Computed values

r2SCAN predicts that Sr3Ga4 intermetallic in Immm, #71 has a ratio of the second-greatest to the greatest of the three principal plasma energies of 0.84, a share of sunlight that a flat surface absorbs of 53 %, a transmittance of daylight through a film 200 nm thick of 0.00 %, a plasmonic quality −ε1/ε2 at 555 nm of 0.07, a reflectance at 555 nm of 47 % and a contrast of the reflectance between polarisations at 555 nm of 19 points.

r2SCAN gives the strontium rhodium carbide Sr4Rh3C5 in C2/m, #12 a ratio of the second-greatest to the greatest of the three principal plasma energies of 0.43, a share of sunlight that a flat surface absorbs of 60 %, a transmittance of daylight through a film 200 nm thick of 0.00 %, a plasmonic quality −ε1/ε2 at 555 nm of 0.00, a reflectance at 555 nm of 38 % and a contrast of the reflectance between polarisations at 555 nm of 15 points.

r2SCAN predicts that the barium zirconium niobium oxide Ba4ZrNb9O18 in I4/mmm, #139 has a ratio of the second-greatest to the greatest of the three principal plasma energies of 1, a share of sunlight that a flat surface absorbs of 65 %, a transmittance of daylight through a film 10 nm thick of 48 %, a plasmonic quality −ε1/ε2 at 633 nm of 0.00, a reflectance at 633 nm of 34 % and a contrast of the reflectance between polarisations at 633 nm of 7 points.

r2SCAN predicts that Hf2Ga in I4/mcm has a ratio of the second-greatest to the greatest of the three principal plasma energies of 0.65, a share of sunlight that a flat surface absorbs of 46 %, a transmittance of daylight through a film 10 nm thick of 35 %, a plasmonic quality −ε1/ε2 at 633 nm of 0.00, a reflectance at 633 nm of 44 % and a contrast of the reflectance between polarisations at 633 nm of 0 points.

r2SCAN gives Tb4Zn3Al in Im-3m a ratio of the second-greatest to the greatest of the three principal plasma energies of 1, a share of sunlight that a flat surface absorbs of 47 %, a transmittance of daylight through a film 10 nm thick of 22 %, a plasmonic quality −ε1/ε2 at 633 nm of 0.00, a reflectance at 633 nm of 52 % and a contrast of the reflectance between polarisations at 633 nm of 0 points.

r2SCAN predicts that CsAu2Sn2 intermetallic in C2/m, #12 has a ratio of the second-greatest to the greatest of the three principal plasma energies of 1, a share of sunlight that a flat surface absorbs of 56 %, a transmittance of daylight through a film 10 nm thick of 32 %, a plasmonic quality −ε1/ε2 at 633 nm of 0.00, a reflectance at 633 nm of 38 % and a contrast of the reflectance between polarisations at 633 nm of 13 points.

r2SCAN gives Bi1 S3 Sb2 in P-3m1, #164 (wavelength: 1550, thickness: 10) (remark: only rough, in a semimetal) a ratio of the second-greatest to the greatest of the three principal plasma energies of 1.

r2SCAN gives Mn2Ga5 in P4/mbm a ratio of the second-greatest to the greatest of the three principal plasma energies of 0.84, a share of sunlight that a flat surface absorbs of 38 %, a transmittance of daylight through a film 10 nm thick of 21 %, a plasmonic quality −ε1/ε2 at 633 nm of 0.22, a reflectance at 633 nm of 61 % and a contrast of the reflectance between polarisations at 633 nm of 13 points.

r2SCAN gives Mg5Pd2In4 intermetallic in P2_1/c, #14 a ratio of the second-greatest to the greatest of the three principal plasma energies of 0.82, a share of sunlight that a flat surface absorbs of 25 %, a transmittance of daylight through a film 10 nm thick of 18 %, a plasmonic quality −ε1/ε2 at 633 nm of 0.81, a reflectance at 633 nm of 75 % and a contrast of the reflectance between polarisations at 633 nm of 4 points.

r2SCAN gives Nd5CuBi3 intermetallic in P6_3/mcm, #193 a ratio of the second-greatest to the greatest of the three principal plasma energies of 0.39, a share of sunlight that a flat surface absorbs of 54 %, a transmittance of daylight through a film 200 nm thick of 0.00 %, a plasmonic quality −ε1/ε2 at 555 nm of 0.00, a reflectance at 555 nm of 44 % and a contrast of the reflectance between polarisations at 555 nm of 8 points.

r2SCAN gives Cu3In in P63/mmc a ratio of the second-greatest to the greatest of the three principal plasma energies of 0.93, a share of sunlight that a flat surface absorbs of 21 %, a transmittance of daylight through a film 10 nm thick of 59 %, a plasmonic quality −ε1/ε2 at 633 nm of 4.09, a reflectance at 633 nm of 88 % and a contrast of the reflectance between polarisations at 633 nm of 1 points.

r2SCAN gives the hafnium tungsten nitride HfW3N4 in Pm-3m, #221 a ratio of the second-greatest to the greatest of the three principal plasma energies of 1, a share of sunlight that a flat surface absorbs of 17 %, a transmittance of daylight through a film 10 nm thick of 37 %, a plasmonic quality −ε1/ε2 at 633 nm of 3.25, a reflectance at 633 nm of 89 % and a contrast of the reflectance between polarisations at 633 nm of 0 points.

r²SCAN+rVV10 gives Hf2 Sb3 Te1 in Pnnm, #58 a ratio of the second-greatest to the greatest of the three principal plasma energies of 0.93, a share of sunlight that a flat surface absorbs of 48 %, a transmittance of daylight through a film 10 nm thick of 21 %, a plasmonic quality −ε1/ε2 at 633 nm of 0.00, a reflectance at 633 nm of 50 % and a contrast of the reflectance between polarisations at 633 nm of 3 points.

r2SCAN gives the zirconium nitride Zr3N2 in R-3c, #167 a ratio of the second-greatest to the greatest of the three principal plasma energies of 0.72, a share of sunlight that a flat surface absorbs of 49 %, a transmittance of daylight through a film 10 nm thick of 38 %, a plasmonic quality −ε1/ε2 at 633 nm of 0.00, a reflectance at 633 nm of 45 % and a contrast of the reflectance between polarisations at 633 nm of 3 points.

r2SCAN gives LaIr5 in P6/mmm a ratio of the second-greatest to the greatest of the three principal plasma energies of 0.72, a share of sunlight that a flat surface absorbs of 29 %, a transmittance of daylight through a film 10 nm thick of 19 %, a plasmonic quality −ε1/ε2 at 633 nm of 0.63, a reflectance at 633 nm of 68 % and a contrast of the reflectance between polarisations at 633 nm of 19 points.

r2SCAN predicts that Ho2MnOs3 intermetallic in R-3m, #166 has a ratio of the second-greatest to the greatest of the three principal plasma energies of 1, a share of sunlight that a flat surface absorbs of 37 %, a transmittance of daylight through a film 200 nm thick of 0.00 %, a plasmonic quality −ε1/ε2 at 555 nm of 0.30, a reflectance at 555 nm of 63 % and a contrast of the reflectance between polarisations at 555 nm of 4 points.